DFT results

1. bare Cu(100) substrate, ordered monolayer of the alkyne C20H38 (R-C≡CH → RCC* + ½ H2, R = octadecyl), 5.26 molecules per nm², 2 per cell: rev-vdW-DF2 (remark: this kind of calculation missed its lab check; such tilts were far too large) average chain tilt angle with respect to the surface normal 27 degrees
2. clean TiO2 anatase (101), ordered monolayer of the carboxylic acid C13H10O2 (R-COOH → RCOO* + H*, R = biphenyl-4-yl, H* on a surface anion), 3.45 molecules per nm², 2 per cell: rev-vdW-DF2 (remark: this kind of calculation missed its lab check; such tilts were far too large; protons moved, so the layer isn't quite the equation's product) average chain tilt angle with respect to the surface normal 40 degrees